First-principles data

a-InGaO (In:Ga = 1:2), O atom (bonded to 2 In and 1 Ga; 2.88 Å from the defect) at an O vacancy (charge +2; the missing O was bonded to 2 In and 2 Ga; nearest metals In at 2.1 Å, Ga at 2.4 Å, Ga at 2.5 Å, In at 2.5 Å and Ga at 3.6 Å) by DFT-r2SCAN (remark: not checked against measurements; a learned potential made the glass; without the cell's charged background, about 0.2 eV higher per unit of positive charge; with the core hole its sign may differ) → O 1s BE shift (initial state only) vs. mean O BE of the defect-free film -0.27 eV, initial-state O 1s core-level binding energy shift relative to the same atom in the defect-free structure 0.17 eV
elementary step CHNH2* → NH2* + CH* on HfN(100) with mixed Hf/N termination by RPBE//rev-vdW-DF2 (remark: not checked against measurements; the program warned about an electronic state) → ΔE_rxn (species adsorbed separately) -0.49 eV
interstitial H near the interface of HfO2 on In-terminated InP(001), 0.1 Å into the amorphous HfO2 from interface 2, the lower cation-terminated (001) face of InP against HfO2, bonded to 1 O at charge +1, bonded to 1 O at charge -1 by HISS (remark: one site in one model; shallow levels aren't counted; includes a wider rearrangement of the stack; the H stays a proton, with its electrons on the stack's own atoms) → q(EF = E_VBM), InP 1 e, q(EF = E_CBM), InP -1 e
the aqueous cleavage of the Si-O bond of Si(OSi(OH)3)(OH)2-OSi(OH)3 (a cluster model of SiO2) by HF with H3O⁺, 3 further explicit waters, etchant at 1 mol/L, its parts already together, associative path by r2SCAN-D4/SMD//B3LYP-D4 (remark: this method missed its lab check; in ωB97M-V/SMD it lies below a neighboring minimum, so is no barrier from that side) → Gibbs free energy of the second transition state (H transfer) relative to the separated reactants at 25 °C 32.6 kJ mol⁻¹, G(TS3, H transfer) − G(isolated reactants) at 25 °C 31.1 kJ mol⁻¹
HfO2(-111) (monoclinic, clean surface), F atom (bonded to 3 Hf of the surface) of reacted WF6 (split into F5W (on Hf and O) and F (on Hf)), coverage 0.76 per nm² by HSE06 ΔSCF on r2SCAN+rVV10 geometries (remark: not checked against measurements; other products may be lower) → F 1s core-electron binding energy shift (ΔCEBE) relative to F bound to W in an isolated WF6 molecule -2.92 eV
an isolated pair of neutral P and S atoms, lowest electronic state found, head-on collision, by centre-of-mass energy by scalar-relativistic MP2 (remark: not checked against measurements) → apsis of the collision at 1 eV 1.493 Å, apsis of the collision at 3 eV 1.446 Å, apsis of the collision at 10 eV 1.334 Å, apsis of the collision at 30 eV 1.165 Å, apsis of the collision at 100 eV 0.902 Å, apsis of the collision at 300 eV 0.638 Å
α-cristobalite SiO2(101) with 4.9 single silanols per nm², Cl atom (in BCl3HHfO2; bonded to Hf; one of 3 alike) of the adsorbed product of the step B-O-H* + HfCl4 → B-O-HfCl3* + HCl (earlier: BCl3 binds at O-H and loses Cl as HCl, then H2O replaces the grafted group's Cl with OH, releasing HCl (twice)), coverage 0.61 per nm² by HSE06 ΔSCF on r2SCAN+rVV10 geometries (remark: its lab check passed, but had no case like this; the product may have lower forms) → Cl 2p3/2 binding energy (referenced to the vacuum level of the adsorbate-free surface, calibrated to one measured line) 204.46 eV
dissociative electron capture by gaseous FeCl(CO)3 to give Fe(CO)3⁻ and atomic chlorine by ωB97M-V//ωB97X-D3(BJ) (remark: not checked against measurements; a ground state's spin is unsure) → thermochemical threshold Eth(0 K) 2.30 eV
gaseous MoF2, name: molybdenum difluoride by binary-encounter-Bethe (BEB) theory on Hartree-Fock orbitals with an ωB97M-V threshold (remark: not checked against measurements; Hartree-Fock's electronic state may differ from DFT's) → total electron-impact ionization cross section Q_ion(10 eV) 0.0980 Å², total electron-impact ionization cross section Q_ion(12 eV) 0.290 Å², total electron-impact ionization cross section Q_ion(15 eV) 0.754 Å², total electron-impact ionization cross section Q_ion(20 eV) 1.81 Å², total electron-impact ionization cross section Q_ion(30 eV) 3.71 Å², total electron-impact ionization cross section Q_ion(50 eV) 5.45 Å²
a-GaZnO (Ga:Zn = 1:1), H atom (neighbours Ga at 1.56 Å (which has 3 O); nearest O at 2.53 and 2.62 Å) at interstitial H (charge -1; as H on metal; nearest metals Ga at 1.6 Å, Zn at 2.4 Å, Ga at 3.0 Å, Ga at 3.2 Å and Zn at 3.3 Å) by LAK on r2SCAN geometries (remark: such values missed their lab check, which had only other elements; a learned potential made the glass; usually not the lowest form at this charge) → quadrupolar coupling C_Q(²H) 0.074 MHz, quadrupolar asymmetry 0.08
near-interfacial oxygen vacancy in the SiO2/GaN(1-100) system, 3.5 Å into the amorphous SiO2 from interface 2, at a site bonded to 2 Si by HISS (remark: one site in one model; the same calculation in HSE06 missed its lab check) → (+2/0) charge transition level above the VBM of GaN 2.57 eV
methyl-terminated OSG (SiCOH) with Me/Si ≈ 0.67 (Si27C18O45H54 cell), one Kr atom, at one cell's lowest site, centred 3.12 Å from the nearest atom of the undisturbed glass, closest contact Kr to H 3.15 Å, at rest by r2SCAN+rVV10 (remark: the glass is a bond-switching model) → net charge on the Kr atom by Bader partitioning 0.00 e, greatest distance moved by any atom of the glass 0.04 Å, glass-network distortion energy ΔE_dist 0.00 eV
diamond cubic Si (Fd-3m), Ti migration by the interstitial mechanism, path: the lowest for long-range travel, charge +1 by DFT-PBEsol (remark: the same calculation in r2SCAN missed its lab check) → migration volume ΔVm = ∂Em/∂P 9.1 Å^3, lowest slope of migration energy vs. tensile biaxial strain in the (001) plane among hop orientations -72 meV/%, biaxial strain sensitivity of the activation energy for migration, (001) plane, tension positive, signed maximum over orientations -60 meV/%, minimum strain derivative of the migration barrier over orientations, uniaxial stress along [110] (tensile strain positive) -70 meV/%, max. dE_m/dε over orientations (uniaxial stress ∥ [110], tensile ε > 0) 3 meV/%
a-InGaZnO (In:Ga:Zn = 1:2:1), O atom (bonded to 4 In; 3.60 Å from the defect) at interstitial H (charge +1; as a hydroxyl; nearest metals Ga at 2.4 Å, Zn at 2.7 Å, In at 2.7 Å, Ga at 2.8 Å and In at 3.0 Å) by LAK on r2SCAN geometries (remark: such values missed their lab check; a learned potential made the glass) → ¹⁷O QCC (C_Q) 1.97 MHz
(2×1)-reconstructed Ge(100) surface with each dimer atom capped by a single H, etch step (*Ge)2(*GeH)GeH + HF(g) → (*Ge)2GeHF + *GeH2 (HF breaking the Ge-Ge dimer bond), 1.28 nm² cell by r2SCAN+rVV10 (remark: its k-points omit Γ, so the gap may be too wide) → calculated energy gap Eg of the thin slab with its surface states prior to the reaction 1.38 eV, calculated thin-slab band gap including surface states at the transition state 1.18 eV, calculated electronic band gap of the product-adsorbed thin slab, with surface states included 1.49 eV
a 2-atom Ag cluster on TiN(111), with a full layer of O in the places of the next N, lowest form found, unreacted with the surface by r2SCAN+rVV10 (remark: this method missed its lab check; an idealized termination) → average adatom–adatom binding energy per atom of the cluster, isolated-adatom reference (positive = attractive) 0.12 eV, E_detach (one atom to an isolated adatom) 0.24 eV, E_form per atom (vs. bulk metal) 1.77 eV, per-atom atomization energy of the supported cluster, to free atoms and the bare surface 1.41 eV